Computed values

| Formula | Space group | Theory | Elastic constant C44 [GPa] | Hill-averaged Poisson ratio | Longitudinal sound velocity vl (polycrystalline) [km/s] | Isotropic aggregate VS [km/s] | ΘD (elastic) [K] |
|---|---|---|---|---|---|---|---|
| tetragonal Lu2SbO2 | I4/mmm | SevenNet-0 (machine-learned potential) | 12.61 | 0.349 | 3.262 | 1.571 | 198.0 |
| tetragonal TiCo8 | I4/mmm | PET-OMat-S (machine-learned potential) | 116.1 | 0.306 | 5.800 | 3.066 | 454.9 |
| rhombohedral H4SnNI3 | R3 | MACE-MPA-0 (machine-learned potential) | 3.84 | 0.319 | 2.079 | 1.072 | 117.2 |
| tetragonal ordered Cd0.2Hg0.8Te | I-4 | DFT (LDA) | 23.96 | 0.367 | 3.142 | 1.441 | 151.3 |
| rhombohedral RuPt2AgCu4 | R-3m | SevenNet-0 (machine-learned potential) | 34.93 | 0.399 | 4.057 | 1.662 | 234.1 |
| Pb3CdSe4 | I4/mmm | MACE-MPA-0 (machine-learned potential) | 15.02 | 0.289 | 3.102 | 1.690 | 183.5 |
| rhombohedral Ti3MoCu4 | R-3m | EAM (force field) | 39.80 | 0.341 | 5.212 | 2.559 | 350.4 |
| trigonal CrNb3C2N2 | P3m1 | MACE-MPA-0 (machine-learned potential) | 71.96 | 0.341 | 7.604 | 3.737 | 568.0 |